DFT results

When monoclinic SrAgNiF6 [P2_1/c, monoclinic] is calculated with r2SCAN+U, the 11 component of the elastic stiffness tensor in Voigt notation is 110 GPa, the 12 component of the elastic stiffness tensor in Voigt notation is 57.4 GPa, the 13 component of the elastic stiffness tensor in Voigt notation is 58.4 GPa, the 22 component of the elastic stiffness tensor in Voigt notation is 94.1 GPa, the 23 component of the elastic stiffness tensor in Voigt notation is 59.2 GPa and the 33 component of the elastic stiffness tensor in Voigt notation is 80.7 GPa.
We ran r2SCAN+rVV10 on cubic Ba4BiTe3 [Pm-3m, cubic] and found that its avg. Bader vol. (Ba) is 30.2 Å³, its avg. Bader vol. (Bi) is 58.2 Å³ and its avg. Bader vol. (Te) is 56.8 Å³.
We ran r2SCAN shifted to the HSE06 gap on BaV2SiO8 [P-3] and found that its no(589 nm) is 2.00 and its refractive index along the c axis at 589 nm is 2.03.
We ran r2SCAN+U on triclinic CuNi2TeO6 [P1, triclinic] and found that its 11 component of the elastic stiffness tensor in Voigt notation is 301 GPa, its 12 component of the elastic stiffness tensor in Voigt notation is 139 GPa, its 13 component of the elastic stiffness tensor in Voigt notation is 117 GPa, its 22 component of the elastic stiffness tensor in Voigt notation is 272 GPa, its 23 component of the elastic stiffness tensor in Voigt notation is 111 GPa and its 33 component of the elastic stiffness tensor in Voigt notation is 260 GPa.
We ran r2SCAN meta-GGA on MnRuAs4 [P2/m] and found that its logarithmic volume derivative of the magnetic moment is 1.96 and its bulk modulus is 94.6 GPa.
We ran r2SCAN meta-GGA on tetragonal Ac2Au4ZnSi3 [P-4m2, tetragonal] and found that its ΔEf is -0.66 eV/atom.
When orthorhombic Ac2PuO6 [Pnnm, orthorhombic] is calculated with r2SCAN meta-GGA, the μ0M is 0.13 T.
We ran r2SCAN meta-GGA on hexagonal Sc5HfIn3 [P6_3/mcm, hexagonal] and found that its D(EF) with spin-orbit interaction is 0.70 per eV per atom.